rhombohedral Sc₂HfAl₂C₄ [R-3m, no. 166], (0001)-oriented surface by r2SCAN meta-GGA (remark: on (0001), C next to Al, H to Al and C) → dissociative adsorption barrier of gas-phase CH₄ (r2SCAN) 1.17 eV, r²SCAN transition state energy for dissociative chemisorption of CH₄ 1.17 eV
hexagonal BaGa₁₂O₁₉ [P6₃mc, no. 186] by HSE06 hybrid DFT → magnetic moment 0.00 μB/atom
tetragonal Cs₂SrTaO₄F [P4/nmm, no. 129] by r2SCAN meta-GGA → volume 24.1 A^3/atom
monoclinic TaWB₂ [P2₁/m, no. 11] by r2SCAN meta-GGA → G-modulus 216 GPa, E-modulus 532 GPa
rhombohedral Gd₁₀Lu₃Sc₃O₂₄ [R3, no. 146] by r2SCAN meta-GGA → calculated band gap 3.80 eV
orthorhombic YCuSe₂ [Pnma, no. 62] by r2SCAN meta-GGA → r2SCAN-calculated ε_inf 8.04
orthorhombic Zn₂AsBr [Pna2₁, no. 33], (110)-oriented surface by r2SCAN+rVV10 → surface energy γ 0.48 J m-2
NiPtGe3 [P-3m1] by r2SCAN meta-GGA → enthalpy of formation -0.26 eV atom⁻¹
Li11Ti5O16 [P-1] by r2SCAN meta-GGA → theoretical density 3.39 g/cm³, decomposition energy (negative if stable) 34 meV per atom, atomisation energy per atom 5.45 eV atom⁻¹
monoclinic FeAsO₄·H₂O [C2/c, no. 15] by r2SCAN+U → volume 10.5 A^3/atom
hexagonal Mo₂GeC [P6₃/mmc, no. 194], (20-21)-oriented surface by r2SCAN meta-GGA → surface energy γ 1.58 J m-2
orthorhombic Nb₄PtZn₂ [Cmmm, no. 65] by r2SCAN meta-GGA → theoretical density 10.17 g/cm³, decomposition energy (negative if stable) 41 meV per atom, atomisation energy per atom 5.23 eV atom⁻¹, Fermi-level density of states 0.58 per eV per atom